Ge$_4$Hf$_2$NbTa (space group Pmmm)
functional: PBE+D3(BJ)
electronic DOS in a window of about ±0.2 eV centered on the Fermi energy: 0.468 states/eV per atom

Zr2NiP (space group P21/m), +0.8% biaxial strain in the (001) plane
functional: PBE
electronic DOS in a window of about ±0.2 eV centered on the Fermi energy: 0.765 states/eV per atom
E$_{strained}$ − E$_{unstrained}$: 1.869 meV per atom
mean in-plane stress σ$_∥$ (positive = tensile): 2.151 GPa